compound & space group & method & remark & mean distance from the Hf site to its 6 nearest neighbours [Å] \\
\hline
Zn2HfSiO6 & P21/c & r²SCAN & - & 2.068 \\
monoclinic HfSi$_3$O$_8$ & P2/m, monoclinic & GGA-PBEsol & - & 2.030 \\
cubic Pb$_2$HfTiO$_6$ & Fm$\bar{3}$m, cubic & GGA-PBE & doubtful & 2.088 \\
monoclinic Mg$_4$HfSiO$_8$ & C2/m, monoclinic & GGA-PBE & doubtful & 2.077 \\
monoclinic Hf$_3$CN$_2$ & C2/m, monoclinic & r²SCAN & - & 2.277 \\
Hf2WNbO8 & Pm & GGA-PBEsol & - & 2.064 \\
monoclinic Ca$_2$HfPtO$_6$ & C2/m, monoclinic & GGA-PBEsol & - & 2.078 \\
monoclinic HfTa$_2$NbN$_4$ & P2/m, monoclinic & GGA-PBEsol & doubtful & 2.219 \\